Calculated properties

formula	space group	method	result	measured
K<sub>2</sub>ZnPo<sub>2</sub>	Ibam, No. 72	r2SCAN+rVV10	density 5.02 g/cm^3; formation energy with respect to competing phases -54 meV per atom; cohesion energy 2.53 eV/atom	-
KWSbO<sub>6</sub>	P4/nmm, No. 129	HSE	calculated E<sub>g</sub>^dir 3.99 eV	-
tephroite (Mn<sub>2</sub>SiO<sub>4</sub>)	-	HSE	calculated E<sub>g</sub>^dir 3.78 eV; density 4.13 g/cm^3	density = 4.1545 g/cm³ (olivine, 298 K, X-ray diffraction)
GePN<sub>3</sub>	C2/c, No. 15	r2SCAN+rVV10	formation energy from the elements -0.32 eV/atom	-